DFT results

[r2SCAN+rVV10] (2×1) Si(100) with one iodine atom chemisorbed on each atom of the surface dimers, etch step (*Si)2(*SiI)SiI + F2(g) → (*Si)2SiIF + *SiIF (F2 breaking the Si-Si dimer bond), simulation cell of 1.18 nm² (remark: a ligand bridges two atoms, which the equation doesn't show; includes the strain of a crowded layer): outward surface dipole change per cell from before to after the step, with any gas-phase product removed = 0.01 e Å
[r2SCAN+rVV10] α-cristobalite SiO2(101) with 4.9 single silanols per nm², reaction O-Sn(iPr)(NMe2)2* + NH3 → O-Sn(iPr)(NH2)(NMe2)* + HNMe2 (co-reactant's ligand exchange; following O-H* + Sn(iPr)(NMe2)3 → O-Sn(iPr)(NMe2)2* + HNMe2; the grafted Sn is bonded to one O of the surface), 1.63 nm² cell (remark: the saddle covers only part of the step): change in the slab's outward dipole per supercell on going from the initial surface to the saddle point = 0.00 e Å